{"compound": "Zn2AuInTe4", "space_group": "I-4", "method": "AMSET without the carriers' screening of phonons (r2SCAN's bands fitted to HSE06's, with spin-orbit coupling)", "hole mobility at 600 K (AMSET) [cm²/(V s)]": 51, "AMSET power factor S²σ at optimal hole doping at 600 K [μW/(cm K²)]": 17.0, "thermoelectric power from AMSET for 10¹⁹ holes/cm³ at 600 K [μV/K]": 349, "p-type zT_max at 600 K for an assumed κ_lat": 0.67, "second-best-axis μ_p at 600 K computed with AMSET [cm²/(V s)]": 49, "polar optical phonon scattering rate of holes in the pure crystal at 600 K [per ps]": 66.8}